Simulation summary

| Compound | Symmetry | Case | Functional | Remark | r2SCAN+U+rVV10 mean lattice thermal conductivity κl at 300 K [W/(m K)] | Lattice thermal conductivity along the least conductive direction at 300 K (BTE, r2SCAN+U) [W/(m K)] | κL,max/κL,min at 300 K from the r²SCAN+U phonon BTE |
|---|---|---|---|---|---|---|---|
| KCoO2 | P4/nmm | temperature: 300 | Boltzmann equation in r²SCAN+U+rVV10 | without scattering by spins | 9.34 | 5.85 | 1.90 |